Simulation summary

When the band of the Hf-Cl stretch of Cl bonded to Hf (2 modes per cell) at the reacting site after the step O-HfCl3* + H2O2 → O-HfCl2(OOH)* + HCl (earlier: HfCl4 binds at O-H and loses Cl as HCl) on α-cristobalite SiO2(101) with 4.9 single silanols per nm² (1.6 nm² cell) is calculated with HSE06-D3(BJ) (remark: such values missed their lab check in r2SCAN+rVV10; the product may have lower forms; less sure, as it couples to atoms that were held), the intensity-weighted mean harmonic frequency is 356 cm^-1. We ran rev-vdW-DF2 on the band of the bend of NH bonded to two Si (mixed with the antisymmetric Si-N stretch of NH bonded to two Si; one mode per cell) at the reacting site after the step O-H* + Hf(NMe2)4 → O-Hf(NMe2)3* + HNMe2 on β-Si3N4(0001) surface terminated with 6.0 OH and 6.0 NH per nm² (1.5 nm² cell) (remark: such values missed their lab check in r2SCAN+rVV10; the product may have lower forms) and found that its band position (harmonic approximation) is 1143 cm^-1.